Crystal	Space group	Functional	Remark	Energy of formation [eV per atom]
K5CuSb2	R-3m, no. 166	DFT-LDA	doubtful: it includes the strain energy of another functional's geometry	-0.38
Ir2ZnAl	P4/mmm, no. 123	SevenNet-0 (machine-learned potential)	-	-0.57